DFT results

| crystal | symmetry | case | method | phonon frequency below which 50% of the heat is carried for a grain size of 100 nm [cm-1] | phonon frequency below which 90% of the heat is carried for a grain size of 100 nm [cm-1] |
|---|---|---|---|---|---|
| AlInBaTe4 | P4/nbm | at 300 kelvin | r²SCAN+rVV10 | 35 | 81 |
| CaPdP2O7 | Imma | at 600 K | DFT-r2SCAN | 75 | 293 |
| Ti4Fe2Ba2O13 | C2/m | at 300 kelvin | r²SCAN+U | 93 | 332 |
| 2H-CuInO2 | P63/mmc | at 300 K | DFT-r2SCAN | 86 | 192 |